Simulation summary

1. Ag2AlBO4(100) surface (#82), 7.2 Å film: HSE06 surface energy per unit area 1.3 J/m^2
2. CaMn4Ge6(001) surface (#121), 13.1 Å film: PBEsol surface energy per unit area 1.5 J/m^2
3. Sc3AgAl3Ge2(10-10) surface (#189), 11.7 Å film: vdW-DF3-opt2 (remark: doubtful: it includes the strain energy of another functional's geometry) surface energy per unit area 1.3 J/m^2
4. RuPt8(110) surface (#139), 17.6 Å film: r2SCAN surface energy per unit area 1.9 J/m^2
5. ordered W0.5Mo0.5Ge2(010) surface (#65), 12.3 Å film: PET-OMAD-S (machine-learned potential) surface energy per unit area 1.6 J/m^2
6. PtPd2Cu(110) surface (#63), 10.8 Å film: HSE12s (remark: doubtful: it includes the strain energy of another functional's geometry) surface energy per unit area 1.8 J/m^2
7. Fr2MoOCl5(100) surface (#107), 14.5 Å film: r2SCAN+D3(BJ)-ATM (remark: doubtful: it includes the strain energy of another functional's geometry) surface energy per unit area 0.2 J/m^2
8. NiSiP2 (P3m1), (11-20) surface, 8.6 Å film: HSE06 (remark: doubtful: it includes the strain energy of another functional's geometry) surface energy per unit area 0.9 J/m^2
9. Ti3MoIr2(100) surface (#65), 8.7 Å film: PBEsol surface energy per unit area 2.7 J/m^2
10. LiNbO3-type LiUO3(11-20) surface, 10.8 Å film: LDA+U (remark: doubtful: it includes the strain energy of another functional's geometry) surface energy per unit area 1.3 J/m^2
11. CaSn2Se3(010) surface (#12), 6.3 Å film: HSE06 (remark: doubtful: it includes the strain energy of another functional's geometry) surface energy per unit area 0.5 J/m^2
12. Co4ZnAl5(110) surface (#123), 8.0 Å film: vdW-DF (remark: doubtful: it includes the strain energy of another functional's geometry) surface energy per unit area 1.6 J/m^2
13. HfO2 (Pmn21), (100) surface, 3.4 Å film: r2SCAN surface energy per unit area 1.4 J/m^2
14. PtCu4(001) surface (#87), 5.5 Å film: HSE06 (remark: doubtful: it includes the strain energy of another functional's geometry) surface energy per unit area 1.5 J/m^2
15. La3AuS6(110) surface (#2), 3.6 Å film: HSE06 surface energy per unit area 0.5 J/m^2
16. SrPd2Ga (P63/mmc), (10-10) surface, 11.3 Å film: HSEsol (remark: doubtful: it includes the strain energy of another functional's geometry) surface energy per unit area 1.3 J/m^2